According to LAK on r2SCAN geometries, a Ga atom (bonded to 4 O; 3.74 Å from the defect) at an O vacancy holding two H (charge 0; as two H on metals; the missing O was bonded to 3 In and 1 Zn; nearest metals In at 1.8 Å, Zn at 2.0 Å, In at 2.2 Å, In at 2.6 Å and Ga at 3.5 Å) in amorphous InGaZnO4 (remark: such values missed their lab check; a learned potential made the glass; includes a lasting rearrangement of the glass) has a ⁷¹Ga NMR quadrupolar coupling parameter C_Q of -25.4 MHz.